Simulation summary

Compound & Space group & Theory & Result \\
\hline
SrAu2Ga2 & P4/nmm & DFT-r2SCAN & hyperbolic bandwidth 0.00 eV; C* (CIE L*C*h) 2; L* 87; a* (+ red, − green) -1; CIE 1976 colour parameter b* 2; lowest plasma energy ħω_p over all polarisations 3.75 eV \\
Li2Mg4Ag2Si3 & Immm & DFT-r2SCAN & hyperbolic bandwidth 0.00 eV; C* (CIE L*C*h) 6; L* 79; a* (+ red, − green) 2; CIE 1976 colour parameter b* -5; lowest plasma energy ħω_p over all polarisations 1.52 eV \\
SrSnBi2 & P4/mmm & DFT-r2SCAN & hyperbolic bandwidth 0.00 eV; C* (CIE L*C*h) 5; L* 90; a* (+ red, − green) -1; CIE 1976 colour parameter b* 4; lowest plasma energy ħω_p over all polarisations 6.03 eV \\
Ge2SbTe2 & I4/mmm & DFT-r2SCAN & hyperbolic bandwidth 0.00 eV; C* (CIE L*C*h) 2; L* 92; a* (+ red, − green) 0.00; CIE 1976 colour parameter b* -2; lowest plasma energy ħω_p over all polarisations 1.06 eV \\
Ca2CuN2 & I4/mmm & DFT-r2SCAN & hyperbolic bandwidth 0.29 eV; C* (CIE L*C*h) 11; L* 49; a* (+ red, − green) -5; CIE 1976 colour parameter b* -10; lowest plasma energy ħω_p over all polarisations 1.90 eV \\
Ac2GeTe7 & Cmm2 & r2SCAN+D4 & hyperbolic bandwidth 1.56 eV; C* (CIE L*C*h) 6; L* 67; a* (+ red, − green) 1; CIE 1976 colour parameter b* 6; lowest plasma energy ħω_p over all polarisations 0.51 eV \\
ZrTe5 & Cmcm & r2SCAN+rVV10 & hyperbolic bandwidth 0.00 eV; C* (CIE L*C*h) 9; L* 70; a* (+ red, − green) 5; CIE 1976 colour parameter b* 7; planar-surface αs 53 % \\
TiReTc & P3m1 & DFT-r2SCAN & hyperbolic bandwidth 0.00 eV; C* (CIE L*C*h) 2; L* 83; a* (+ red, − green) 0.00; CIE 1976 colour parameter b* 2; lowest plasma energy ħω_p over all polarisations 4.41 eV \\
Ca2Pb5Sb & P4/mmm & DFT-r2SCAN & hyperbolic bandwidth 0.00 eV; C* (CIE L*C*h) 4; L* 92; a* (+ red, − green) -1; CIE 1976 colour parameter b* 4; lowest plasma energy ħω_p over all polarisations 4.68 eV \\
YMgAg & P-62m & DFT-r2SCAN & hyperbolic bandwidth 0.00 eV; C* (CIE L*C*h) 7; L* 85; a* (+ red, − green) 1; CIE 1976 colour parameter b* 7; lowest plasma energy ħω_p over all polarisations 3.27 eV \\
ScVC2 & R-3m & DFT-r2SCAN & hyperbolic bandwidth 0.00 eV; C* (CIE L*C*h) 7; L* 75; a* (+ red, − green) -2; CIE 1976 colour parameter b* 7; lowest plasma energy ħω_p over all polarisations 3.36 eV \\
BaZnPb & P6_3/mmc & DFT-r2SCAN & hyperbolic bandwidth 0.00 eV; C* (CIE L*C*h) 11; L* 71; a* (+ red, − green) 11; CIE 1976 colour parameter b* -3; planar-surface αs 50 % \\
Hg3Cd & P6_3/mmc & r2SCAN+rVV10 & hyperbolic bandwidth 0.00 eV; C* (CIE L*C*h) 4; L* 89; a* (+ red, − green) 2; CIE 1976 colour parameter b* -3; lowest plasma energy ħω_p over all polarisations 6.80 eV \\
PtGaAl & P4/nmm & DFT-r2SCAN & hyperbolic bandwidth 0.00 eV; C* (CIE L*C*h) 27; L* 91; a* (+ red, − green) -5; CIE 1976 colour parameter b* 27; lowest plasma energy ħω_p over all polarisations 6.93 eV \\
SrPd2Ga & P6_3/mmc & DFT-r2SCAN & hyperbolic bandwidth 0.00 eV; C* (CIE L*C*h) 6; L* 76; a* (+ red, − green) 0.00; CIE 1976 colour parameter b* 6; lowest plasma energy ħω_p over all polarisations 3.22 eV \\
Mg3Ag & Fm-3m & DFT-r2SCAN & hyperbolic bandwidth 0.00 eV; C* (CIE L*C*h) 1; L* 93; a* (+ red, − green) 1; CIE 1976 colour parameter b* 0.00; lowest plasma energy ħω_p over all polarisations 7.15 eV \\
LiMgHg & P6_3/mmc & DFT-r2SCAN & hyperbolic bandwidth 0.00 eV; C* (CIE L*C*h) 4; L* 93; a* (+ red, − green) -1; CIE 1976 colour parameter b* 3; lowest plasma energy ħω_p over all polarisations 6.87 eV \\
CsPt4Si4 & I422 & DFT-r2SCAN & hyperbolic bandwidth 0.00 eV; C* (CIE L*C*h) 6; L* 71; a* (+ red, − green) 0.00; CIE 1976 colour parameter b* -6; lowest plasma energy ħω_p over all polarisations 2.62 eV \\
SrRhSi & Pnma & DFT-r2SCAN & hyperbolic bandwidth 0.00 eV; C* (CIE L*C*h) 10; L* 74; a* (+ red, − green) -1; CIE 1976 colour parameter b* 10; lowest plasma energy ħω_p over all polarisations 2.59 eV \\
CuGa & P2_13 & DFT-r2SCAN & hyperbolic bandwidth 0.00 eV; C* (CIE L*C*h) 1; L* 91; a* (+ red, − green) -1; CIE 1976 colour parameter b* 0.00; lowest plasma energy ħω_p over all polarisations 4.21 eV \\
Pd5Ga3 & Cmmm & DFT-r2SCAN & hyperbolic bandwidth 0.00 eV; C* (CIE L*C*h) 3; L* 81; a* (+ red, − green) -2; CIE 1976 colour parameter b* 2; lowest plasma energy ħω_p over all polarisations 4.43 eV \\
Li4Y3Ge4 & Immm & DFT-r2SCAN & hyperbolic bandwidth 0.00 eV; C* (CIE L*C*h) 1; L* 73; a* (+ red, − green) 1; CIE 1976 colour parameter b* 0.00; lowest plasma energy ħω_p over all polarisations 2.19 eV \\
YZrSb & I4/mmm & DFT-r2SCAN & hyperbolic bandwidth 0.00 eV; lowest plasma energy ħω_p over all polarisations 2.50 eV; plasmonic figure of merit −ε′/ε″ at 532 nm 0.00 \\
YNiBN & P4/nmm & DFT-r2SCAN & hyperbolic bandwidth 0.00 eV; C* (CIE L*C*h) 7; L* 65; a* (+ red, − green) -7; CIE 1976 colour parameter b* 2; lowest plasma energy ħω_p over all polarisations 4.38 eV \\
Na6Li2Hg & I4/mmm & DFT-r2SCAN & hyperbolic bandwidth 0.00 eV; C* (CIE L*C*h) 1; L* 96; a* (+ red, − green) 0.00; CIE 1976 colour parameter b* 1; lowest plasma energy ħω_p over all polarisations 5.11 eV \\
BaLuTe2 & R-3m & r2SCAN+rVV10 & hyperbolic bandwidth 0.00 eV; C* (CIE L*C*h) 24; L* 38; a* (+ red, − green) 7; CIE 1976 colour parameter b* -23; lowest plasma energy ħω_p over all polarisations 3.71 eV \\
Ba2CaGa6 & P6/mmm & DFT-r2SCAN & hyperbolic bandwidth 0.00 eV; C* (CIE L*C*h) 19; L* 66; a* (+ red, − green) 14; CIE 1976 colour parameter b* -12; lowest plasma energy ħω_p over all polarisations 1.95 eV \\
C14 HfAl2 & - & DFT-r2SCAN & hyperbolic bandwidth 0.00 eV; C* (CIE L*C*h) 1; L* 79; a* (+ red, − green) -1; CIE 1976 colour parameter b* 0.00; lowest plasma energy ħω_p over all polarisations 2.26 eV \\
Sr2CaPd2 & R-3 & DFT-r2SCAN & hyperbolic bandwidth 0.00 eV; C* (CIE L*C*h) 6; L* 75; a* (+ red, − green) 4; CIE 1976 colour parameter b* 5; lowest plasma energy ħω_p over all polarisations 2.00 eV \\
YNiPb & Pnma & DFT-r2SCAN & hyperbolic bandwidth 0.00 eV; C* (CIE L*C*h) 2; L* 72; a* (+ red, − green) 1; CIE 1976 colour parameter b* 1; lowest plasma energy ħω_p over all polarisations 3.19 eV \\
zirconium ruthenium phosphide (ZrRuP) & Pnma & DFT-r2SCAN & hyperbolic bandwidth 0.00 eV; C* (CIE L*C*h) 4; L* 76; a* (+ red, − green) 4; CIE 1976 colour parameter b* 1; lowest plasma energy ħω_p over all polarisations 2.67 eV \\
SrIn2C4 & P6/mmm & r2SCAN+rVV10 & hyperbolic bandwidth 0.00 eV; C* (CIE L*C*h) 10; L* 77; a* (+ red, − green) -6; CIE 1976 colour parameter b* -8; lowest plasma energy ħω_p over all polarisations 1.44 eV \\